DFT results

| Compound | Symmetry | System | Theory | Remark | Result |
|---|---|---|---|---|---|
| otherwise clean (10-10)-oriented Al0.25Ga0.75N surface | - | reaction NH3(g) + CH3* → NH2* + CH4(g) (exchange with a surface group; the molecule's H atom bonds to the surface group's C atom, and the rest of the molecule stays on the surface) at a surface Ga atom, H on an adjacent N, 1.29 nm² surface cell | rev-vdW-DF2//r2SCAN+rVV10 | not checked against measurements; one random arrangement of the alloy | adsorption energy prior to reaction, negative for binding -1.53 eV; energy change on going from the separated reactants to the separated products -0.43 eV; energy of reaction from isolated reactants to adsorbed products, before any product desorbs -0.63 eV; E_des of the gaseous product 0.20 eV |
| GaAs (gallium arsenide) | - | Ga-site P, charge +1, spin 1/2, about C3v symmetry, nucleus: As with 1 P at 2.42 Å and 3 Ga at 2.50 Å, 3.96 Å from the atom with the most spin | PBEsol on HSE06 geometries | rough, as it's sensitive to the k-mesh; the isotropic part lacks core polarization; in a test radical the isotropic part was over 25% off the all-electron value | Fermi contact hyperfine constant of ⁷⁵As 34.0 MHz; ⁷⁵As anisotropic HFCC (A∥ − A_iso)/2 22.9 MHz |
| free-standing (001) slab of polar orthorhombic (Pca21) Hf0.5Zr0.5O2 with 6 cation layers | - | polar axis c, Hf and Zr in alternate planes, with 1 × (O replaced by N on the positive face and O replaced by F on the negative face) per 26 Å² cell | r2SCAN+rVV10 | not checked against measurements; the k-mesh can miss a band edge | electron affinity E_vac − E_C (bulk E_C, surface with positive bound polarization charge) 3.51 eV; depth of the bulk conduction band minimum below the vacuum level of the negative polar face 3.06 eV |
| m-hafnium oxide | - | O-site Br, oxygen site having 3 hafnium neighbours, mean distance 2.08 Å, excess of spin-up over spin-down worth 1 μB at charge +4 and 0 μB at charge +3 | HSE | it has rearranged away from the named sites; one charge is never the lowest (negative U); the host also self-traps holes; from an extrapolated curve; such barriers missed their lab check, and real ones can be far lower | Marcus-theory energy barrier to hole capture, initial charge +3 0.23 eV |
| 4H-SiC | P63mc | W on Si's site, 4H polytype, charge -1, spin 3/2, on the hexagonal site of Si, about C3v symmetry, nucleus: Si with 4 C at 1.85 to 1.90 Å, 3.05 Å from the atom with the most spin, mean of 3 alike | r2SCAN on HSE06 geometries | - | Voronoi spin population of the atom 0.082 electrons |
| Mo(110) (clean surface) | - | reaction MoCl5 → MoCl4* + Cl* at a full inhibitor layer of benzaldehyde (bound by benzaldehyde → C7H5O* + ½ H2; 2.0 per nm²), less one molecule per cell,, 1.54 nm² periodic slab model | rev-vdW-DF2//r2SCAN+rVV10 | not checked against measurements; other bonds change too | reaction energy to the adsorbed products, relative to the separated reactants -6.79 eV |
| GaN (gallium nitride) | - | Ga-site Ni, charge -1, spin 1, about C1 symmetry, nucleus: Ga with 4 N at 1.91 to 1.96 Å, 3.13 Å from the atom with the most spin | DD-PBE0 on HSE06 geometries | - | ⁶⁹Ga quadrupole coupling constant -9.94 MHz; Voronoi spin population of the atom 0.003 electrons |
| hydroxylated wurtzite ZnO(0001) with a bridging OH density of 5.6 × 10¹⁴ cm⁻² | - | surface Zn atom (bonded to 5 O; 1.2 Å below the adsorbate-free surface's top heavy atom; one of 2 alike) beside the adsorbed product of the step OH* + EtSH → SEt* + H2O, surface concentration Γ = 0.92 nm⁻² | r2SCAN+rVV10 | the slab has an unscreened polarization field; the product may have lower forms | distance from Zn to its nearest bonded O neighbour 1.97 Å; max. Zn-O bond distance 2.23 Å |
| fluorosilicate glass (SiOF) with 7 atomic percent fluorine (model composition Si36F8O68) | - | reaction Si-O + HF → Si-F + H-O of one molecule with one Si-O bond, at one Si–O–Si linkage of 123°, 1.63 Å breaking bond selected for a low-energy final state, target Si bonded to 4 O, leaving O to 2 Si | r2SCAN+rVV10 | the glass is a bond-switching model | zero-point energy correction to the pre-reaction complex energy (relative to the free gas and the empty glass) 0.08 eV; ZPE(TS) − ZPE(free gas) − ZPE(empty glass) -0.01 eV; zero-point vibrational energy correction to the reaction energy (isolated molecule and bare glass as reactants) 0.10 eV |
| Mo5Ge3 | I4/mcm | r2SCAN structure | r2SCAN + Boltzmann transport with a constant mean free path | this method missed its lab check | apparent charge-carrier density from the modulus of the mean Hall constant at 295 K 1.77 ×10²² cm⁻³; Hall mobility at 295 K normalized to a 1 nm mean free path 2.09 cm² V⁻¹ s⁻¹ |
| cubic Si (silicon) | Fd-3m, no. 227 | As_Si at the (111) intrinsic stacking fault, 0 charge state, its own carrier present, heavy-doping regime | r2SCAN (VASP) | not checked against measurements; may be wrong, to judge by measurements | segregation energy at the site closest to the fault plane (negative = bound) -0.044 eV |
| Ru growth on the Ru(0001) surface by thermal ALD with Ru(acac)3/O2/NH3 cycles | - | doses: 10 Pa for 2 s then 100 Pa for 10 s then 100 Pa for 10 s, with 5 s purges, acac: acetylacetonate | a mean-field microkinetic model on optB88-vdW//rev-vdW-DF2 (worse than guessing on published processes) | this model missed its lab check; the model has no sink for the precursor's carbon, so any that stays limits growth; self-limited growth | net Ru deposition per ALD cycle at 200 °C 1.1 atoms/nm²; net Ru deposition per ALD cycle at 300 °C 1.3 atoms/nm²; net Ru deposition per ALD cycle at 400 °C 1.5 atoms/nm² |